Simulation summary

| Formula | Space group | Case | Method | Remark | Result |
|---|---|---|---|---|---|
| copper magnesium gallium selenide CuMg2GaSe4 | #121 | Mg-on-Ga antisite defect (MgGa) | r2SCAN with HSE06 band edges | further charges may be stable | unpaired electron count at charge 0 1; unpaired electron count at charge -1 0.00 |
| M-yttrium tantalate | #15 | interstitial O (O_i) | r2SCAN with HSE06 band edges | - | unpaired electron count at charge +2 0.00; unpaired electron count at charge +1 1; unpaired electron count at charge 0 0.00; unpaired electron count at charge -2 0.00 |
| calcium magnesium arsenide CaMg2As2 | #164 | vacancy on the As sublattice (VAs) | r2SCAN with HSE06 band edges | further charges may be stable | unpaired electron count at charge +2 1; unpaired electron count at charge +1 0.00 |
| magnesium cadmium zinc sulfide Mg2CdZnS4 | #121 | Ce atom occupying a Cd lattice site (CeCd) | r2SCAN with HSE06 band edges | further charges may be stable | unpaired electron count at charge +2 0.00; unpaired electron count at charge +1 1; unpaired electron count at charge 0 2 |
| stannite CdCu2SiTe4 | - | Ni atom occupying a Cu lattice site (NiCu) | r2SCAN+rVV10 with HSE06 band edges | - | unpaired electron count at charge +1 2; unpaired electron count at charge 0 1; unpaired electron count at charge -1 0.00 |
| low clinoenstatite magnesium metasilicate | - | Si-on-Mg antisite defect (SiMg), at (0.24, 0.01, 0.46) on a 4e lattice site | r2SCAN with HSE06 band edges | further charges may be stable | unpaired electron count at charge +2 0.00; unpaired electron count at charge +1 1; unpaired electron count at charge 0 0.00 |
| α-Sr3(PO4)2 | R-3m | C on O's site, site 6c at 0 0 0.33 | r2SCAN with HSE06 band edges | further charges may be stable | unpaired electron count at charge +4 0.00; unpaired electron count at charge +2 0.00; unpaired electron count at charge +1 1; unpaired electron count at charge 0 2; unpaired electron count at charge -1 1; unpaired electron count at charge -2 0.00 |
| AgZnGaTe3 | Cm | Zn vacancy | r2SCAN+rVV10 with HSE06 band edges | further charges may be stable | unpaired electron count at charge -1 1; unpaired electron count at charge -2 0.00 |
| Th2S5 | Pbcn | P on S's site, site 8d at 0.1 0.4 0.15 | r2SCAN with HSE06 band edges | - | unpaired electron count at charge +3 0.00; unpaired electron count at charge +1 0.00; unpaired electron count at charge 0 1; unpaired electron count at charge -1 0.00 |
| stannite CuInS4Zn2 | - | vacancy on the In sublattice (VIn) | r2SCAN with HSE06 band edges | - | unpaired electron count at charge +2 1; unpaired electron count at charge +1 0.00; unpaired electron count at charge 0 1; unpaired electron count at charge -1 2; unpaired electron count at charge -2 1; unpaired electron count at charge -3 0.00 |
| calcium platinum oxide Ca2Pt3O8 | #166 | Y atom occupying a Ca lattice site (YCa) | r2SCAN with HSE06 band edges | further charges may be stable | unpaired electron count at charge +1 0.00; unpaired electron count at charge 0 1 |
| WO(P2O7) | C2/m | Nb on W's site | r2SCAN+rVV10 with HSE06 band edges | further charges may be stable | unpaired electron count at charge 0 1; unpaired electron count at charge -1 0.00 |
| BaTi4O9 | Pmmn | interstitial H | r2SCAN with HSE06 band edges | - | unpaired electron count at charge +1 0.00; unpaired electron count at charge 0 1; unpaired electron count at charge -1 0.00 |
| ICl3 | P21/c | Se on Cl's site, site 4e at 0.29 0.08 0.32 | r2SCAN+rVV10 with HSE06 band edges | - | unpaired electron count at charge +1 0.00; unpaired electron count at charge 0 1; unpaired electron count at charge -1 0.00 |
| RbS2Sb | #2 | vacancy on the S sublattice (VS), 2i Wyckoff site with reduced coordinates (0.33, 0.98, 0.37) | r2SCAN+rVV10 with HSE06 band edges | further charges may be stable | unpaired electron count at charge +2 0.00; unpaired electron count at charge +1 1; unpaired electron count at charge 0 0.00 |
| titanite (calcium titanium silicate) | #15 | vacancy on the O sublattice (VO), at (0, 0.07, 0.25) on a 4e lattice site | r2SCAN with HSE06 band edges | further charges may be stable | unpaired electron count at charge +2 0.00; unpaired electron count at charge +1 1 |
| AgCuAl2Te4 | I-42m | Al vacancy | r2SCAN+rVV10 with HSE06 band edges | further charges may be stable | unpaired electron count at charge -1 2; unpaired electron count at charge -2 1; unpaired electron count at charge -3 0.00 |
| gallium aluminum antimonide Ga2AlSb3 | #119 | vacancy on the Al sublattice (VAl) | r2SCAN+rVV10 with HSE06 band edges | - | unpaired electron count at charge -2 1; unpaired electron count at charge -3 0.00 |
| KNa2O(OH) | I4mm | O vacancy, site 2a at 0 0 0.36 | r2SCAN with HSE06 band edges | further charges may be stable | unpaired electron count at charge +2 0.00; unpaired electron count at charge +1 1; unpaired electron count at charge 0 0.00 |
| lanthanum tungsten oxide La2W2O9 | #2 | Zr atom occupying a La lattice site (ZrLa), 2i Wyckoff site with reduced coordinates (0.34, 0.85, 0.74) | r2SCAN with HSE06 band edges | further charges may be stable | unpaired electron count at charge +1 0.00; unpaired electron count at charge 0 1 |
| 15R-zinc sulphide | #160 | vacancy on the S sublattice (VS), site 3a: 0 0 0.58 | r2SCAN with HSE06 band edges | - | unpaired electron count at charge +2 0.00; unpaired electron count at charge 0 0.00; unpaired electron count at charge -1 1; unpaired electron count at charge -2 0.00 |
| antifluorite potassium hexachloroplatinate(IV) | - | vacancy on the K sublattice (VK) | r2SCAN+rVV10 with HSE06 band edges | further charges may be stable | unpaired electron count at charge 0 1; unpaired electron count at charge -1 0.00 |
| strontium beryllium oxide SrBe3O4 | #190 | Li atom occupying a Sr lattice site (LiSr) | r2SCAN with HSE06 band edges | further charges may be stable | unpaired electron count at charge 0 1; unpaired electron count at charge -1 0.00 |
| gamma-tantalum oxynitride | - | Co atom occupying a Ta lattice site (CoTa), 4i Wyckoff site with reduced coordinates (0.19, 0, 0.8) | r2SCAN with HSE06 band edges | - | unpaired electron count at charge +2 0.00; unpaired electron count at charge +1 1; unpaired electron count at charge 0 2; unpaired electron count at charge -1 1; unpaired electron count at charge -2 0.00; unpaired electron count at charge -3 3 |